Compound  Space group  System  Method  Remark  Formation energy [eV]
Cd3SeTe2  C2  neutral Se vacancy, 24-atom cell, from the pure elements  DFT (PBE)  doubtful: it includes the strain energy of another functional's geometry  1.6
orthorhombic GaAl2P2As  Imm2  Al_Ga^{0} center, 30-atom cell, from the pure elements  SCAN  doubtful: it includes the strain energy of another functional's geometry  -0.5
orthorhombic HgO  -  Va_Hg^{0} center, 32-atom cell, Hg-rich  PBE+D3(BJ)  -  2.3
cubic BaHg  Pm-3m  Hg_i^{0} center, 32-atom cell, Ba-rich  DFT (PBEsol)  -  2.2
In2Ga2As3P  Fmm2  neutral As-on-P antisite, under -1% of biaxial strain in the (010) plane ({100} on the underlying tetragonal axes), 32-atom cell, from the pure elements  DFT (PBEsol)  -  0.1
Cd3SSeTe  P3m1  neutral Cd vacancy (next to 1 S and 3 Te), 24-atom cell, from the pure elements  PBE+D3(BJ)  doubtful: it includes the strain energy of another functional's geometry  2.4
tetragonal TiTaRu2  P4/mmm  Ru_Ta^{0} center, 32-atom cell, from the pure elements  DFT (PBEsol)  -  0.3
HfSi4C5  I-4  neutral C interstitial, 40-atom cell, from the pure elements  PET-MAD-S 1.6 (machine-learned potential)  -  4.3